First-principles data

intermetallic Ti₃WRu₂ in P4/mmm, tetragonal by MS0 -> calculated energy gap 0.00 eV
intermetallic ZrRhCuIn in F4̄3m, cubic, (110) surface plane, 9.1 Å film by DFT (PBEsol) -> surface formation energy 1.61 J/m2
intermetallic ZrPd₅Ag₂ in I4/mmm, tetragonal, (100) surface plane, 10.1 Å film by hybrid DFT (HSE06) -> E_vac − E_F 4.41 eV
intermetallic TiMn₂Pt₃ in Cmmm, orthorhombic, (010) surface plane, 17.7 Å film by DFT (r2SCAN) (remark: not the ground state; doubtful) -> net magnetization 1.33 μB/atom
intermetallic Hf₂Zr₂Al₃ in P6/mmm, hexagonal, Ti-on-Zr substitution (TiZr), 1 in 12 by DFT (r2SCAN) -> lattice constant a 5.366 angstrom, unit-cell parameter c 5.411 angstrom, average nearest-neighbor distance at the 15-coordinate dopant site 3.191 angstrom, relative change in volume per atom -0.627 %
SnS2 in Fd-3m, Cu substituting for Sn, 25% Cu by hybrid DFT (HSE06) (remark: doubtful: the cells may be in different spin or electronic states, so their differences needn't come from the stated change) -> calculated largest gap near E_F 0.706 eV; vs lab value: undoped SnS2 (P-3m1): band gap = 2.28 eV (single crystal, 300 K, indirect, XPS and IPES)
TiPt2Al4 in R-3m, (10-11) surface, 10.9 Å film by MVS -> net magnetization 0.13 μB/atom
intermetallic V₂WPd₁₂ in I4/m, tetragonal by DFT (PBEsol) -> formation energy -0.19 eV per atom
Ti₅Al₂CN₂ in R3̄m, rhombohedral by DFT (r2SCAN) -> lattice constant a 3.017 angstrom, unit-cell parameter c 48.16 angstrom
intermetallic Nb₂PtAl₃ in P6₃/mmc, hexagonal by MACE-MPA-0 (machine-learned potential) -> isotropic shear modulus μ (Hill approximation) 83.44 GPa, isotropic Young's modulus in the Voigt–Reuss–Hill (VRH) scheme 215.3 GPa, elastic stiffness constant C11 286.5 GPa, elastic stiffness constant C12 102.5 GPa, elastic stiffness constant C13 117.2 GPa, elastic stiffness constant C33 293.6 GPa
intermetallic FeCoGa in I4mm, tetragonal, (100) surface plane, 5.7 Å film by hybrid DFT (HSE06) (remark: doubtful: it includes the strain energy of another functional's geometry) -> surface formation energy 1.68 J/m2
bromellite (beryllium oxide), Ge-on-O substitution (GeO), 1 in 24 by DFT (r2SCAN) -> calculated largest gap near E_F 3.544 eV, calculated electronic gap between occupied and empty levels 1.232 eV; vs lab value: undoped BeO (wurtzite, P63mc): band gap = 10.5 eV (approximate value)
B₂PSb in R3m, rhombohedral, neutral F interstitial (Fᵢ), 32-atom cell by hybrid DFT (HSE06) (remark: doubtful) -> net magnetic moment of the simulation cell (spin only) 0.500 μB, largest atomic spin magnetic moment 0.032 μB
α-GeTe in R3m by vdW-DF2 -> calculated largest gap near E_F 0.627 eV, calculated electronic gap between occupied and empty levels 0.627 eV; vs lab value: optical gap = 0.8 eV (crystalline, approximate absorption edge, probably Burstein-shifted above the true gap)
palladium telluride Pd₈Te in I4/mmm, tetragonal, (110) surface plane, 11.7 Å film by HISS (remark: doubtful: it includes the strain energy of another functional's geometry) -> surface formation energy 1.44 J/m2
Zn₅SSe₂Te₂ in I4̄m2, tetragonal by hybrid DFT (HSE06) -> volume per atom 24.7 Å³ per atom